Computed values

Compound  Space group  Method  Result
SnAlPd₆  No. 123  r2SCAN  bulk modulus 173 GPa
SnCdCu₂Se₂S₂  No. 42  r2SCAN  electron density of states mass 0.079 m_e; effective density of conduction states at 300 K 5.6e+17 per cm³; distance to the next conduction band 1.91 eV; hole mass 1.1 m_e; hole density of states mass 1.7 m_e; effective density of valence states at 300 K 5.7e+19 per cm³
AlZnZr₂  No. 123  r2SCAN  field gradient Vzz (Zr) 3.00 ×10²¹ V/m²; field gradient's asymmetry (Zr) 0.07; quadrupole coupling size (Zr) 12.8 MHz; highest NQR line (Zr) 3.83 MHz; field gradient Vzz (Zn) -3.86 ×10²¹ V/m²; field gradient's asymmetry (Zn) 0.00
OsMnRbO₆  No. 149  r2SCAN  net moment 0.00 μB/atom
Ga₂La₄O  No. 139  r2SCAN  states at the Fermi level 0.58 per eV per atom
CoNiLa₂O₆  No. 14  r2SCAN+U  electron mass (along b) 0.74 m_e; electron mass (at 4° from a) 0.91 m_e; electron mass (at 4° from the normal to the ab plane) 2.0 m_e
Ca₃SrCs₄Br₁₂  No. 229  r2SCAN+SOC  valence split off energy 0.26 eV; valence spin splitting 0.00 meV; valence spin splitting coefficient α 0.00 eV Å; conduction spin splitting 0.00 meV; conduction spin splitting coefficient α 0.00 eV Å
Al₅Fe₂Ta  No. 139  r2SCAN  absorption of a small sphere in water (400 to 700 nm) 12 μm²/μm³; absorption of a small sphere in water (700 to 1350 nm) 4.1 μm²/μm³